SnO2 (P42/mnm), Br migration by the interstitial mechanism, rutile, charge +1 by HSE06 → migration energy (E$_m$) parallel to [0 0 1] 0.57 eV
tetragonal La$_4$Si$_2$O$_7$Se$_3$ (I4$_1$/amd), missing O atom ($\mathrm{V_{O}}$), site multiplicity 16, Wyckoff letter h, frac. coords 0 0.03 0.17 by DD-RSH-CAM (remark: further charges may be stable) → ε(+2/0) − E$_v$ 1.84 eV, E$_c$ − ε(+2/0) 2.05 eV
orthorhombic SrAu$_2$In$_2$ (Pnma), neutral missing Sr atom ($\mathrm{V_{Sr}}$), Sr-rich regime by r2SCAN → formation energy before relaxation 3.39 eV
tetragonal Ag$_2$MgSiS$_4$ (I$\bar{4}$), P dopant on a Si site ($\mathrm{P_{Si}}$) by r2SCAN with HSE06 band edges → N$_{unpaired}$ (q = +1) 0.00, N$_{unpaired}$ (q = 0) 1, N$_{unpaired}$ (q = -1) 0.00